DFT results

GGA-PBEsol gives chalcopyrite silver aluminum telluride (-1.6% biaxial strain parallel to (110)) (remark: doubtful) an average high-frequency dielectric constant of 9.106 and a static refractive index n(0) averaged over directions of 3.018.

DFT-LDA gives aluminum niobate (AlNbO4) [No. 65] (remark: doubtful: it includes the strain energy of another functional's geometry) a total-energy difference E − E_I-4m2 of -21.16 meV per atom.

DFT-LDA predicts that Zr2TiCu [No. 123] has a mean density of states in a window of roughly ±0.2 eV centred on E_F of 0.744 states/eV per atom and a mean Fermi velocity ⟨v_F⟩ of 3.164 10⁵ m/s.

r²SCAN+D3(BJ) gives PtPdSe4 [No. 12] (+1.5% biaxial strain parallel to (100)) a mean density of states in a window of roughly ±0.2 eV centred on E_F of 0.312 states/eV per atom, an E_strain of 4.744 meV per atom and a mean in-plane normal stress in the tension-positive convention of 2.501 GPa.

r2SCAN meta-GGA predicts that Lu2TaBiO8 [C2] has a static k value of 23.5.

r²SCAN0 gives SrThCl6 [No. 148] a calculated minimum direct energy gap of 7.836 eV.

HISS+SOC gives ordered Mo0.75W0.25O3 [No. 1] (-1.5% biaxial strain parallel to (001)) a volume per atom of 13.3 Å^3/atom.

DD-RSH-CAM predicts that AgInSO5 [No. 15] has a calculated minimum direct energy gap of 5.581 eV.

GGA-PBEsol gives YNbO4 [P2/c] a formation energy of -3.25 eV atom⁻¹.

DFT-LDA predicts that BiAsSe [No. 12] (under 2 GPa pressure) (remark: without LO-TO splitting) has a maximum zone-center phonon frequency (no LO-TO splitting) of 207 cm^-1.

PBE0 gives LiAgSc2Te4 [No. 82] a calculated energy band gap of 3.03 eV.

HSE06 hybrid DFT predicts that TaIrRhZn [No. 119] (-0.75% [001] uniaxial strain) has a softest optical mode frequency at q = 0 (negative if unstable) of 136.9 cm^-1.